| Formula | Space group | Case | Method | Remark | Result |
|---|---|---|---|---|---|
| hexagonal MgIr2 | P6_3/mmc | r2SCAN lattice parameters and atomic positions | HSE06 hybrid DFT | - | ballistic conductance per area (across the (0001) plane) 0.582 ×10¹⁵ S/m²; ballistic conductance per area (across the (10-10) plane) 0.721 ×10¹⁵ S/m²; ballistic conductance per area (across the (11-20) plane) 0.727 ×10¹⁵ S/m²; ballistic conductance per area (across the (10-11) plane) 0.728 ×10¹⁵ S/m² |
| hexagonal LuRu3B2 | P6/mmm | - | LAK | not checked against measurements; the lattice has imaginary phonons at 295 K in one or more functionals | ballistic conductance per area (across the (0001) plane) 0.799 ×10¹⁵ S/m²; ballistic conductance per area (across the (10-10) plane) 0.580 ×10¹⁵ S/m²; ballistic conductance per area (across the (11-20) plane) 0.583 ×10¹⁵ S/m²; ballistic conductance per area (across the (10-11) plane) 0.747 ×10¹⁵ S/m²; ballistic conductance per area (mean over all planes) 0.670 ×10¹⁵ S/m² |
| Ni2Ga3 | P-3m1 | - | LAK | not checked against measurements | ballistic conductance per area (across the (0001) plane) 0.436 ×10¹⁵ S/m²; ballistic conductance per area (across the (10-10) plane) 0.581 ×10¹⁵ S/m²; ballistic conductance per area (across the (11-20) plane) 0.571 ×10¹⁵ S/m²; ballistic conductance per area (across the (10-11) plane) 0.546 ×10¹⁵ S/m²; ballistic conductance per area (mean over all planes) 0.535 ×10¹⁵ S/m² |
| ReAl12 | Im-3 | r2SCAN structure | DFT (PBEsol) | - | ballistic conductance per area (across the (001) plane) 0.308 ×10¹⁵ S/m²; ballistic conductance per area (across the (110) plane) 0.327 ×10¹⁵ S/m²; ballistic conductance per area (across the (111) plane) 0.325 ×10¹⁵ S/m² |
| YZnGe | P63/mmc | r2SCAN structure | LAK | - | ballistic conductance per area (across the (0001) plane) 0.135 ×10¹⁵ S/m²; ballistic conductance per area (across the (10-10) plane) 0.204 ×10¹⁵ S/m²; ballistic conductance per area (across the (11-20) plane) 0.203 ×10¹⁵ S/m²; ballistic conductance per area (across the (10-11) plane) 0.204 ×10¹⁵ S/m² |
| tetragonal Pt5ZnAs | P4/mmm | r2SCAN lattice parameters and atomic positions | DFT (PBEsol) | - | ballistic conductance per area (across the (001) plane) 0.503 ×10¹⁵ S/m²; ballistic conductance per area (across the (100) plane) 0.501 ×10¹⁵ S/m²; ballistic conductance per area (across the (110) plane) 0.514 ×10¹⁵ S/m²; ballistic conductance per area (across the (101) plane) 0.512 ×10¹⁵ S/m²; ballistic conductance per area (across the (111) plane) 0.517 ×10¹⁵ S/m² |
| orthorhombic Y2Ni2Sn | Immm | r2SCAN-relaxed structure, a < b < c | r2SCAN meta-GGA | - | ballistic conductance per area (across the (001) plane) 0.495 ×10¹⁵ S/m²; ballistic conductance per area (across the (100) plane) 0.517 ×10¹⁵ S/m²; ballistic conductance per area (across the (010) plane) 0.401 ×10¹⁵ S/m²; ballistic conductance per area (across the (110) plane) 0.484 ×10¹⁵ S/m²; ballistic conductance per area (across the (101) plane) 0.521 ×10¹⁵ S/m²; ballistic conductance per area (across the (011) plane) 0.434 ×10¹⁵ S/m² |
| orthorhombic MoCo2B4 | Immm | r2SCAN-relaxed structure, a < b < c | r2SCAN meta-GGA | - | ballistic conductance per area (across the (001) plane) 0.393 ×10¹⁵ S/m²; ballistic conductance per area (across the (100) plane) 0.513 ×10¹⁵ S/m²; ballistic conductance per area (across the (010) plane) 0.598 ×10¹⁵ S/m²; ballistic conductance per area (across the (110) plane) 0.576 ×10¹⁵ S/m²; ballistic conductance per area (across the (101) plane) 0.510 ×10¹⁵ S/m²; ballistic conductance per area (across the (011) plane) 0.588 ×10¹⁵ S/m² |
| hexagonal ZrRuSi | P-62m | r2SCAN lattice parameters and atomic positions | r2SCAN + SOC | - | ballistic conductance per area (across the (0001) plane) 0.808 ×10¹⁵ S/m²; ballistic conductance per area (across the (10-10) plane) 0.221 ×10¹⁵ S/m²; ballistic conductance per area (across the (11-20) plane) 0.219 ×10¹⁵ S/m²; ballistic conductance per area (across the (10-11) plane) 0.710 ×10¹⁵ S/m² |
| Ta2AlC MAX phase | P6_3/mmc | r2SCAN lattice parameters and atomic positions | DFT (PBEsol) | - | ballistic conductance per area (across the (0001) plane) 0.253 ×10¹⁵ S/m²; ballistic conductance per area (across the (10-10) plane) 0.656 ×10¹⁵ S/m²; ballistic conductance per area (across the (11-20) plane) 0.669 ×10¹⁵ S/m²; ballistic conductance per area (across the (10-11) plane) 0.649 ×10¹⁵ S/m² |
| tetragonal Pt3Al | P4/mbm | r2SCAN lattice parameters and atomic positions | LAK | - | ballistic conductance per area (across the (001) plane) 0.410 ×10¹⁵ S/m²; ballistic conductance per area (across the (100) plane) 0.552 ×10¹⁵ S/m²; ballistic conductance per area (across the (110) plane) 0.560 ×10¹⁵ S/m²; ballistic conductance per area (across the (101) plane) 0.533 ×10¹⁵ S/m²; ballistic conductance per area (across the (111) plane) 0.542 ×10¹⁵ S/m² |
| Ca2SnGe2 | P4/mbm | r2SCAN structure | r2SCAN meta-GGA | - | ballistic conductance per area (across the (001) plane) 0.252 ×10¹⁵ S/m²; ballistic conductance per area (across the (100) plane) 0.403 ×10¹⁵ S/m²; ballistic conductance per area (across the (110) plane) 0.389 ×10¹⁵ S/m²; ballistic conductance per area (across the (101) plane) 0.354 ×10¹⁵ S/m²; ballistic conductance per area (across the (111) plane) 0.370 ×10¹⁵ S/m² |
| PdAl | P213 | r2SCAN structure | LAK | - | ballistic conductance per area (across the (001) plane) 0.417 ×10¹⁵ S/m²; ballistic conductance per area (across the (110) plane) 0.405 ×10¹⁵ S/m²; ballistic conductance per area (across the (111) plane) 0.420 ×10¹⁵ S/m² |
| orthorhombic CaAuIn | Pnma | after r2SCAN structural relaxation, unit cell with b < a < c | r2SCAN meta-GGA | - | ballistic conductance per area (across the (111) plane) 0.370 ×10¹⁵ S/m² |
| Lu7Te | Cmcm | r2SCAN structure, axes a < b < c | LAK | a lower, magnetic state may exist | ballistic conductance per area (across the (111) plane) 0.444 ×10¹⁵ S/m² |
| Ag5Pb2O6 | P-31m | r2SCAN structure | DFT (PBEsol) | - | ballistic conductance per area (across the (0001) plane) 0.123 ×10¹⁵ S/m²; ballistic conductance per area (across the (10-10) plane) 0.171 ×10¹⁵ S/m²; ballistic conductance per area (across the (11-20) plane) 0.169 ×10¹⁵ S/m²; ballistic conductance per area (across the (10-11) plane) 0.145 ×10¹⁵ S/m² |
| RhSi | Pnma | r2SCAN structure, axes b < a < c | LAK | - | ballistic conductance per area (across the (111) plane) 0.311 ×10¹⁵ S/m² |
| Nb3Rh | Pm-3n | r2SCAN structure | r2SCAN meta-GGA | - | ballistic conductance per area (across the (001) plane) 0.486 ×10¹⁵ S/m²; ballistic conductance per area (across the (110) plane) 0.501 ×10¹⁵ S/m²; ballistic conductance per area (across the (111) plane) 0.525 ×10¹⁵ S/m² |
| orthorhombic Rh4Pb5 | Fmmm | r2SCAN-relaxed structure, a < b < c | r2SCAN meta-GGA | - | ballistic conductance per area (across the (111) plane) 0.247 ×10¹⁵ S/m² |
| V3GeC | Cmcm | r2SCAN structure, axes a < c < b | DFT (PBEsol) | - | ballistic conductance per area (across the (111) plane) 0.463 ×10¹⁵ S/m² |
| orthorhombic YNiSn | Pnma | after r2SCAN structural relaxation, unit cell with b < a < c | r2SCAN + SOC | - | ballistic conductance per area (across the (001) plane) 0.326 ×10¹⁵ S/m²; ballistic conductance per area (across the (100) plane) 0.369 ×10¹⁵ S/m²; ballistic conductance per area (across the (010) plane) 0.535 ×10¹⁵ S/m²; ballistic conductance per area (across the (110) plane) 0.492 ×10¹⁵ S/m²; ballistic conductance per area (across the (101) plane) 0.353 ×10¹⁵ S/m²; ballistic conductance per area (across the (011) plane) 0.501 ×10¹⁵ S/m² |
| tetragonal CaPd2P2 | I4/mmm | - | HSE06 hybrid DFT | not checked against measurements | ballistic conductance per area (across the (001) plane) 0.648 ×10¹⁵ S/m²; ballistic conductance per area (across the (100) plane) 0.485 ×10¹⁵ S/m²; ballistic conductance per area (across the (110) plane) 0.497 ×10¹⁵ S/m²; ballistic conductance per area (across the (101) plane) 0.531 ×10¹⁵ S/m²; ballistic conductance per area (across the (111) plane) 0.512 ×10¹⁵ S/m²; ballistic conductance per area (mean over all planes) 0.561 ×10¹⁵ S/m² |
| Zr5NiSb3 | P63/mcm | r2SCAN structure | LAK | - | ballistic conductance per area (across the (0001) plane) 0.585 ×10¹⁵ S/m²; ballistic conductance per area (across the (10-10) plane) 0.272 ×10¹⁵ S/m²; ballistic conductance per area (across the (11-20) plane) 0.273 ×10¹⁵ S/m²; ballistic conductance per area (across the (10-11) plane) 0.501 ×10¹⁵ S/m² |
| orthorhombic hafnium diphosphide | Pnma | after r2SCAN structural relaxation, unit cell with b < a < c | DFT (PBEsol) | - | ballistic conductance per area (across the (001) plane) 0.0810 ×10¹⁵ S/m²; ballistic conductance per area (across the (100) plane) 0.155 ×10¹⁵ S/m²; ballistic conductance per area (across the (010) plane) 0.114 ×10¹⁵ S/m²; ballistic conductance per area (across the (110) plane) 0.127 ×10¹⁵ S/m²; ballistic conductance per area (across the (101) plane) 0.138 ×10¹⁵ S/m²; ballistic conductance per area (across the (011) plane) 0.112 ×10¹⁵ S/m² |